Calculated properties

HSE predicts that Zr3In2Al(110) (space group P4/mmm, tetragonal) (4.4 Å film) has a density of states within about 0.2 eV of the Fermi energy of 1.345 states/eV per atom.
HSE gives the (110) surface of Ta5Nb4Ru (space group P4/mmm) (9.1 Å film) a density of states within about 0.2 eV of the Fermi energy of 0.705 states/eV per atom.
r²SCAN gives Co4Pt5Ni(110) (space group P4/mmm, tetragonal) (5.7 Å film) a density of states within about 0.2 eV of the Fermi energy of 0.872 states/eV per atom, a spin polarisation in the vicinity of the Fermi level of -65.94 % and a largest atomic spin magnetic moment of 2.287 μ_B.
GGA-PBEsol predicts that YZr3(0001) (space group P6_3/mmc, hexagonal) (10.4 Å film) has a density of states within about 0.2 eV of the Fermi energy of 1.243 states/eV per atom.
BEEF-vdW gives Ir7Rh2 (space group P-31m, trigonal) a density of states within about 0.2 eV of the Fermi energy of 1.056 states/eV per atom.
LDA predicts that AgAl5 (space group P-3m1, trigonal) has a density of states within about 0.2 eV of the Fermi energy of 0.393 states/eV per atom.
r²SCAN predicts that FeNi4Al(100) (space group C2/m, monoclinic) (7.6 Å film) has a density of states within about 0.2 eV of the Fermi energy of 0.748 states/eV per atom, a spin polarisation in the vicinity of the Fermi level of -50.25 % and a largest atomic spin magnetic moment of 3.020 μ_B.
GGA-PBEsol predicts that Mg2ScPd2(10-10) (space group P-3m1, trigonal) (11.7 Å film) has a density of states within about 0.2 eV of the Fermi energy of 0.483 states/eV per atom.
MGGAC gives VWRu(100) (space group P4/nmm, tetragonal) (4.5 Å film) (remark: doubtful) a density of states within about 0.2 eV of the Fermi energy of 0.718 states/eV per atom, a spin polarisation in the vicinity of the Fermi level of 13.89 % and a largest atomic spin magnetic moment of 1.638 μ_B.
TM predicts that Rh4Pt5Zn(110) (space group P4/mmm, tetragonal) (3.9 Å film) has a density of states within about 0.2 eV of the Fermi energy of 1.658 states/eV per atom.
LDA gives VMo(001) (space group P4/nmm, tetragonal) (12.2 Å film) (remark: doubtful: the cells may differ in a second way, such as a distortion that only some of them made, so their differences needn't come from the stated change) a density of states within about 0.2 eV of the Fermi energy of 1.305 states/eV per atom.
r²SCAN gives YbSn3 (space group Pm-3m) (remark: doubtful) a density of states within about 0.2 eV of the Fermi energy of 0.240 states/eV per atom and an avg. Fermi velocity v_F of 7.748 10⁵ m/s.
GGA-PBEsol gives Ag7Cu2(100) (space group P-1, triclinic) (19.2 Å film) (remark: doubtful: a label or description may not fit the structure that was computed) a density of states within about 0.2 eV of the Fermi energy of 0.268 states/eV per atom.
SG4 predicts that Zn2ZrGe2 (space group Cmcm, orthorhombic) has a density of states within about 0.2 eV of the Fermi energy of 0.292 states/eV per atom.
r2SCAN-L predicts that CaZnPb (space group P6_3mc, hexagonal) has a density of states within about 0.2 eV of the Fermi energy of 0.116 states/eV per atom.
HISS predicts that ZrPd6Au2(100) (space group C2/m, monoclinic) (4.2 Å film) has a density of states within about 0.2 eV of the Fermi energy of 0.547 states/eV per atom.